Simulation summary

Calculations on Nb4InGa (C2/m) with HSE06 yield a lowest optical phonon at the zone centre (negative if imaginary) of 99.81 cm⁻¹.
Calculations on Nb2Se5 (Fdd2) with PBEsol yield a lowest optical phonon at the zone centre (negative if imaginary) of -26.06 cm⁻¹.
With LDA, we obtain for KAgF6 (R-3m) a lowest optical phonon at the zone centre (negative if imaginary) of -57.12 cm⁻¹, a mean electronic relative permittivity of 3.314 and a long-wavelength refractive index (mean over directions) of 1.821.
With r²SCAN, we obtain for In2NP (P3m1) (+0.75% biaxial strain in the (0001) plane) a lowest optical phonon at the zone centre (negative if imaginary) of 43.22 cm⁻¹.
Calculations on wurtzite gallium monoarsenide (P63mc) (applied [0001]–[11-20] shear of +2.25%) with GFN1-xTB (tight binding) yield a lowest optical phonon at the zone centre (negative if imaginary) of 47.24 cm⁻¹.
Calculations on MgTl2SiTe4 (I-42m) with PBEsol yield a lowest optical phonon at the zone centre (negative if imaginary) of 25.11 cm⁻¹.
With HSE06, we obtain for CrB4 (chromium tetraboride) (Immm) (uniaxial strain ε = +1.6% along [100]) a lowest optical phonon at the zone centre (negative if imaginary) of 367.4 cm⁻¹.
With HSE06, we obtain for K3Na6As2P (Immm) ((010) in-plane biaxial strain of -3%) a lowest optical phonon at the zone centre (negative if imaginary) of 68.45 cm⁻¹.
With PET-OMat-S (machine-learned potential), we obtain for ReFeCo (P3m1) a lowest optical phonon at the zone centre (negative if imaginary) of 89.28 cm⁻¹.
Calculations on HgZn3S2Te2 (P3m1) with MACE-MPA-0 (machine-learned potential) yield a lowest optical phonon at the zone centre (negative if imaginary) of 20.08 cm⁻¹.
With optPBE-vdW, we obtain for NiAlSb (F-43m) a lowest optical phonon at the zone centre (negative if imaginary) of 187.9 cm⁻¹.
With PBEsol, we obtain for HgSbO2I (P21/m) a lowest optical phonon at the zone centre (negative if imaginary) of 22.34 cm⁻¹.